Compound, Space group, System, Theory, Remark, Result
MoP, P-6m2, "free-standing 0.8 nm thick (0001) film, 5 atomic layers, both faces Mo-terminated, with 5.5 Cl atoms/nm² adsorbed in an ordered layer on the top face", PBEsol on rescaled r2SCAN geometries, not checked against measurements; the adsorbed atoms are so close that they probably repel and overlap, "adsorption energy per Cl atom (against ½ Cl2, negative if bound, without zero-point energy) -3.29 eV"
gaseous Hf(EtCp)(NMe2)2⁺, -, "singlet, rearranged, cation of: bis(dimethylamido)(ethylcyclopentadienyl)hafnium", ωB97X-D3(BJ), -, Hirshfeld charge on the Hf atom 0.68 e
perovskite SrTiO3:Ba (4 Ba_Sr per 8 f.u.), -, "one quasi-random cell, (001) film clamped to the lattice of SrMoO3, space group Cc", r2SCAN+rVV10, not checked against measurements; for one orientation of the dopants, effective coordination number of Ba 11.9; largest displacement of Ba from its ideal site 0.08 Å; mean bond length of Ti 1.955 Å; shortest bond of Ti 1.870 Å; effective coordination number of Ti 5.6; largest displacement of Ti from its ideal site 0.16 Å
amorphous InGaZnO4, -, "O atom (bonded to 1 In, 1 Ga and 2 Zn; 3.12 Å from the defect) at an O vacancy holding one H (charge +1; as H on metal; the missing O was bonded to 3 In; nearest metals In at 2.0 Å, In at 2.1 Å, In at 2.3 Å, Zn at 3.1 Å and In at 3.1 Å)", r2SCAN, such values missed their lab check; a learned potential made the glass, quadrupole coupling C_Q of ¹⁷O 2.24 MHz; field-gradient asymmetry η 0.36
"In-Ga-Zn oxide (amorphous, 5:1:6 metal atomic ratio)", -, "In atom (bonded to 5 O; 3.15 Å from the defect) at interstitial H (charge -1; as a hydroxyl; nearest metals Zn at 2.4 Å, Zn at 2.5 Å, In at 2.6 Å, In at 2.6 Å and In at 3.1 Å)", LAK on r2SCAN geometries, "such values missed their lab check, which had only other elements; a learned potential made the glass; it may ionize in a larger cell; metals trap two of the electrons, and in HSE06 such forms are almost never as stable as charge +1; includes a lasting rearrangement of the glass; the sign means little, as η is near 1", quadrupole coupling C_Q of ¹¹⁵In -130 MHz
monoclinic hafnium(IV) oxide, -, "interstitial molybdenum atom, in its lowest form at each charge", HSE06, not checked against measurements, transition level above valence band (+2/+1) 3.48 eV; pressure coefficient of the transition level's height above the valence band (+2/+1) 41 meV/GPa; pressure coefficient of the transition level's depth below the conduction band (+2/+1) -41 meV/GPa
amorphous In-Zn oxide (In:Zn = 2:1), -, "Zn atom (bonded to 4 O at 1.95 to 2.00 Å), defect-free, quenched sample 2", LAK on r2SCAN geometries, such values missed their lab check; a learned potential made the glass, quadrupole coupling C_Q of ⁶⁷Zn -18.2 MHz
Ni adatom on Ni/Si-terminated fluorite NiSi2(110), -, ideal cut, RPBE + transition-state theory with r2SCAN vibrations, the same calculation in r2SCAN missed its lab check on pure metals' adatoms; which defect holds an off-stoichiometry is unsure; this ideal face wouldn't be stable in equilibrium, "log10 of the surface mass-transport diffusivity δD in cm³/s at 100 °C (along [-110], stoichiometric crystal) -37.2; log10 of the surface mass-transport diffusivity δD in cm³/s at 300 °C (along [-110], stoichiometric crystal) -27.1; log10 of the surface mass-transport diffusivity δD in cm³/s at 400 °C (along [-110], stoichiometric crystal) -24.4"
gaseous Ru(NMe2)2, -, name: bis(dimethylamido)ruthenium, PBE0-D3(BJ)//ωB97X-D3(BJ), not checked against measurements, vertical ionization energy 6.51 eV; adiabatic ionization energy 6.29 eV; vertical electron affinity 0.49 eV
disilazane adsorbed on α-cristobalite SiO2(101) with 4.9 single silanols per nm², -, "coverage 0.61 per nm², intact", HSE06-D3//r2SCAN+rVV10, the same calculation in r2SCAN+rVV10 missed its lab check, adsorption energy (negative if bound) -0.70 eV
hydrogen interstitial (H_i) in amorphous In-Ga oxide with In:Ga = 3:1, -, "32 sampled sites that can trap electrons, Fermi level at the conduction band minimum", DD-PBE0, a learned potential made the glass, share of sites whose stable charge is +1 100 %
clean (111)-oriented CoSi2 surface terminating in a silicon–cobalt–silicon triple layer, -, "etch step HF(g) → F (on 1 Si) + H (on 1 Co and 1 Si) (HF breaking its H-F bond), 1.10 nm² cell", rev-vdW-DF2//r2SCAN+rVV10, not checked against measurements, adsorption energy before reaction (negative if bound) -0.22 eV; reaction energy (from the separated reactants to the product) -1.56 eV
Gd-substituted polar orthorhombic ZrO2 with Gd on 6.25% of cation sites and 1.56% of the O sites vacant to compensate it, -, "(001) film at +1% biaxial strain, one quasi-random Zr30Gd2O63 cell, uniform polarization reversal with the polar and spacer layers swapping roles", r2SCAN+rVV10, this method missed its lab check; real films switch at far lower fields, intrinsic coercive field from the path's steepest slope (forward) 5.5 MV/cm; intrinsic coercive field from the path's steepest slope (backward) 5.9 MV/cm
transition state in the aqueous cleavage of the B-F bond of [BF3-F]⁻ by OH⁻, -, "3 further explicit waters, etchant at 1 mol/L, direct path with no adduct; at this point: B-O forms, B-F breaks and H transfer", B3LYP-D4/C-PCM, continuum solvation is poor at so high a charge, B-F distance (bond to the leaving group) 2.322 Å; magnitude of the imaginary frequency 368 cm-1; B-O distance (forming bond) 2.222 Å; angle between the forming bond and the bond to the leaving group 176 degrees
NbF5(C2H4)(g) dissociating to NbF5(g) and C2H4(g), -, -, PBE0-D3(BJ)//ωB97X-D3(BJ), not checked against measurements, bond dissociation energy at 0 K 0.33 eV
180° domain wall on (010) in polar orthorhombic (Pca21) Hf0.750Ti0.250O2, -, "with the tetragonal pattern kept and the polar layers in register, one random arrangement of 216 sites", PBEsol on r2SCAN+rVV10 geometries, not checked against measurements, "wall energy 359 mJ/m²; mean barrier for the wall to move one step, held flat (with oxygen staying in its cation tetrahedron) 201 mJ/m²"
amorphous In-Ga-Zn oxide (In:Ga:Zn = 1:3:6), -, "O atom (neighbours Zn at 1.82 Å (which has 4 O), Ga at 1.82 Å (4 O), Zn at 1.94 Å (4 O); 3.88 Å from the defect) at an O vacancy holding one H (charge -1; as H on metal; the missing O was bonded to 1 In, 2 Ga and 1 Zn; nearest metals Ga at 1.7 Å, Ga at 1.7 Å, Zn at 1.9 Å, In at 2.6 Å and Ga at 3.2 Å)", r2SCAN, "not checked against measurements; a learned potential made the glass; metals trap two of the electrons, and in HSE06 such forms are almost never as stable as charge +1; without the cell's charged background, about 0.2 eV higher per unit of positive charge; with the core hole its sign may differ", initial-state O 1s binding-energy shift (relative to its element's mean in the defect-free film) -0.56 eV; initial-state O 1s binding-energy shift (relative to the same atom without the defect) -0.45 eV
the gas-phase ion-pair formation e⁻ + Ni(allyl)2 → Ni(allyl)⁺ + allyl⁻ + e⁻, -, -, PBE0-D3(BJ)//ωB97X-D3(BJ), not checked against measurements, thermochemical threshold energy at 0 K 9.63 eV
amorphous indium zinc oxide with an atomic In:Zn ratio of 1:5, -, "O atom (bonded to 1 In and 3 Zn; 3.23 Å from the defect) at an O vacancy (charge 0; the missing O was bonded to 1 In and 3 Zn; nearest metals Zn at 1.7 Å, Zn at 1.8 Å, Zn at 2.1 Å, In at 2.2 Å and Zn at 2.9 Å)", HSE06 on r2SCAN geometries, such values missed their lab check; a learned potential made the glass; it may ionize in a larger cell, quadrupole coupling C_Q of ¹⁷O -1.43 MHz
acetic acid adsorbed on clean Rh(111), -, "coverage 1.01 per nm², intact", r2SCAN+rVV10, -, net Bader charge on the adsorbate 0.00 e; work function change on adsorption -1.03 eV
"In-Ga-Zn oxide (amorphous, 3:1:1 metal atomic ratio)", -, "Zn atom (bonded to 4 O at 1.91 to 2.11 Å), defect-free, quenched sample 4", LAK on r2SCAN geometries, "such values missed their lab check; a learned potential made the glass; the sign means little, as η is near 1", quadrupole coupling C_Q of ⁶⁷Zn 17.7 MHz
cubic BN (boron nitride), No. 216, "vacancy-type Frank partial dislocation, Burgers vector 1/3⟨111⟩, line along ⟨110⟩, fault plane (111), lowest core structure found, dipole array with cores 12 Å apart", r2SCAN, "not checked against measurements; the cell has little or no gap, so it may not be converged; a split core, whose energy depends on the cell", "core energy (core radius b, mean of the B and N cores) 2.904 eV/Å; line energy (core, elastic and stacking fault parts, mean of the B and N cores) 3.646 eV/Å"
"In-Ga-Zn oxide (amorphous, 4:2:3 metal atomic ratio)", -, "In atom (neighbours O at 2.12, 2.12, 2.22, 2.23 and 2.41 Å; H at 1.78 Å; nearest metal Ga at 3.33 Å; 1.78 Å from the defect) at an O vacancy holding two H (charge 0; as two H on metals; the missing O was bonded to 3 In; nearest metals In at 2.0 Å, In at 2.2 Å, In at 2.3 Å, Ga at 3.0 Å and Zn at 3.1 Å)", r2SCAN, not checked against measurements; a learned potential made the glass; with the core hole its sign may differ, initial-state In 1s binding-energy shift (relative to its element's mean in the defect-free film) 0.12 eV; initial-state In 1s binding-energy shift (relative to the same atom without the defect) 0.21 eV
hfac* → CF2C(O)CHC(CF3)O* + F* on the Ru(0001) surface, -, hfac: hexafluoroacetylacetonate, optB88-vdW//rev-vdW-DF2, not checked against measurements, reaction energy (each species adsorbed separately) -0.52 eV